Calculated properties

compound, theory, remark, result
Zr(0001) on top of RbLuO₂(0001), r2SCAN+rVV10, this method failed a lab check: work of separation, separation work 0.36 J m-2
NbGe₂(0001) on top of Ti₃InN(111), r2SCAN+rVV10, -, separation work 4.19 J m-2; smallest cross-interface atomic separation 2.63 Å; Φ(NbGe₂) − Φ(Ti₃InN) -0.22 eV
AlTaO₄(010) on top of SrCaSi(100), r2SCAN+rVV10 with HSE06 band edges, -, VBO (AlTaO₄ − SrCaSi) -4.23 eV; CBO (AlTaO₄ − SrCaSi) -0.08 eV
O-terminated diamond(111) with a BaSi₆ overlayer, r2SCAN with HSE06 band edges, this method failed its lab check, φBn 3.22 eV; φBp 2.07 eV